Computed values

barium iron tantalum oxide Ba₂FeTaO₆ in No. 225, at 600 K by r2SCAN+U → lattice thermal conductivity 3.6 W/(m K), isotopically pure lattice thermal conductivity 3.6 W/(m K), lattice thermal conductivity in 100 nm grains 3.1 W/(m K), lattice thermal diffusivity 1.2 mm²/s, isochoric heat capacity 2.93 MJ/(m³ K), heat capacity weighted anharmonic linewidth percent of frequency 4.9
calcium bismuth oxide CaBi₂O₆ in No. 162 by r²SCAN → strongest Raman line 578 cm-1, strongest Raman line percent of area 85, strongest Raman line efficiency 1200 ×10⁻⁹ per cm per sr, total Raman efficiency 1400 ×10⁻⁹ per cm per sr, mean electronic permittivity 4.28
AgAsF₆ in No. 148, holes in the valence band by r2SCAN + SOC (remark: The holes are so heavy that they may hop rather than move in bands, which the calculation assumes) → Seebeck coefficient at 600 K (doping 1e+18 per cm³) 901 μV/K, Seebeck coefficient at 600 K (doping 1e+19 per cm³) 703 μV/K, Seebeck coefficient at 600 K (doping 1e+20 per cm³) 504 μV/K, Seebeck coefficient at 600 K (doping 1e+21 per cm³) 304 μV/K
BaSr3Bi4O12 in P1 by HSE06 + SOC → undoped conductivity over relaxation time (600 K) 0.00064 ×10¹⁸ per Ω m s, undoped conductivity over relaxation time (900 K) 0.027 ×10¹⁸ per Ω m s
Y5Co2O12 in P1 by r2SCAN+U → nearest neighbours (Co–O) 1.80 Å, nearest neighbours (Y–O) 2.26 Å
BeCu₂SiTe₄ in No. 121 by r2SCAN+rVV10 → energy above hull 33 meV/atom, cohesive energy 3.54 eV/atom, density 5.65 g/cm³, formation energy with spin-orbit coupling -0.157 eV/atom
intermetallic Ti₅Sn₃ in No. 193 by r²SCAN → rms displacement along one axis at 0 K (Ti) 0.045 Å, rms displacement along one axis at 0 K (Sn) 0.035 Å
MgCd4Te5 in R3m, holes by HSE06 + SOC → Seebeck coefficient at 600 K (doping 1e+18 per cm³) 538 μV/K, Seebeck coefficient at 600 K (doping 1e+19 per cm³) 342 μV/K, Seebeck coefficient at 600 K (doping 1e+20 per cm³) 163 μV/K, Seebeck coefficient at 600 K (doping 1e+21 per cm³) 60 μV/K
CrB-type RhTh by PBEsol + SOC → highest phonon energy 20 meV
ScTiTaO6 in P42nm by r²SCAN → powder d 2.80 pm/V, largest d with pump and harmonic polarised alike 3.15 pm/V, Miller ratio 0.031 pm/V
CrLaO₆Sb in No. 9, at 600 K by r2SCAN+U → median free path (heat carriers) 9.1 nm, median speed (heat carriers) 2.9 km/s, median lifetime (heat carriers) 3.4 ps
Ge₂O₅Sr in No. 2, at 600 K by r²SCAN → cubic forces at classical thermal displacements percent of harmonic 21, four phonon percent of heat carrying phonons scattering 11, tunnelling percent of conductivity 26